Crystal & Space group & System & Functional & Remark & Result \\
\hline
Si & - & defect pair of C at a substitutional site and a C interstitial defect & r²SCAN & - & pairing energy (positive means attraction) for C_Si× + Cᵢ× → (C_Si-Cᵢ)× 1.55 eV; pairing energy (positive means attraction) for C_Si× + Cᵢ′ → (C_Si-Cᵢ)′ 1.43 eV \\
monoclinic HfO₂ & P2₁/c, No. 14 & defect pair of a F-on-O substitution and a Sr-on-Hf substitution & HSE & the host may rearrange around F_O–Sr_Hf(+1); the host may rearrange around Sr_Hf(0) & pairing energy (positive means attraction) for F_O• + Sr_Hf× → (F_O-Sr_Hf)• 0.66 eV \\
α-quartz SiO₂ & P3₂21, No. 154 & defect pair of a N-on-O substitution and a S-on-O substitution & HSE & the host may rearrange around N_O–S_O(+3); N_O–S_O(+3) may not be converged; S_O(+2) may not be converged; the host may rearrange around S_O(+2) & pairing energy (positive means attraction) for Fermi energy at the valence band edge 1.73 eV \\
monoclinic ZrO₂ & P2₁/c, No. 14 & defect pair of a Ge-on-Zr substitution and a Si-on-Zr substitution & HSE & - & pairing energy (positive means attraction) for Ge_Zr× + Si_Zr• → (Ge_Zr-Si_Zr)• 0.55 eV; pairing energy (positive means attraction) for Ge_Zr× + Si_Zr× → (Ge_Zr-Si_Zr)× 0.47 eV; pairing energy (positive means attraction) for Ge_Zr′′ + Si_Zr× → (Ge_Zr-Si_Zr)′′ 0.63 eV \\